compound	case	method	remark	common logarithm of the rate constant in s⁻¹ for the adsorbed reactant to cross the barrier at 800 °C	common logarithm of the rate constant in s⁻¹ for the adsorbed reactant to cross the barrier at 1000 °C
clean Si(001)-2×1, calculated in a cell of four dimers	reaction SiHCl3(g) → SiHCl2* + Cl* (dissociative adsorption; the two halves go to the two atoms of one dimer) at whichever two nearby dimer atoms give the lowest path (bare Si and bare Si), 1.18 nm² cell	transition-state theory on HSE06-D3(BJ)//r2SCAN+rVV10	r2SCAN+rVV10 missed its lab check on barriers	11.3	11.4